[r2SCAN+U] CaVP2O7 (P-1): compression modulus = 80 GPa
[r2SCAN+rVV10] Ag2HgGeSe3S (Cm), (11-2) surface (remark: a learned potential puts a cut that couldn't be used 0.07 J/m² lower): semilocal EA = 5.21 eV, ionization potential (semilocal DFT) = 5.49 eV
[DFT-LDA] NaCl-type lanthanum monotelluride: E_surf for the lowest-energy termination of the most easily formed face = 0.55 J/m^2, work function ϕ of the energetically favoured termination of the easiest-to-form crystal face = 3.15 eV
[the study of a defect (r2SCAN, against HSE06's band edges, with one trapped carrier's self-interaction removed)] silicon(IV) oxide (Cm, monoclinic), B_{Si}: ΔHf of the defect at EF = E_VBM + Eg/2 in its most favorable growth limit = 1.14 eV
[the study of adsorption in BEEF-vdW (on RPBE's structures)] Cu2Ir(11-2) surface (C2/m, monoclinic): standard deviation of the hydrogen adsorption energy over the BEEF-vdW ensemble = 0.09 eV, standard deviation σ_BEEF of the binding energy of adsorbed CO = 0.14 eV, Bayesian error estimate (BEEF-vdW) for the difference in hydrogen and CO adsorption energies = 0.08 eV
[r2SCAN+rVV10] Ag2KTe2 (I4/mmm, tetragonal): theoretical VBM–CBM gap = 0.0 eV
[r2SCAN+rVV10] Na4HgSe3 (Cc), (010) surface: surface energy σ = 0.4 J/m^2
[the study of adsorption in HSE06+D4 (starting from r2SCAN+rVV10's structures)] chalcopyrite MgSiAs2 (I-42d), (110) surface: ΔE_ads(H2O) at the HSE06-D4 level = -1.41 eV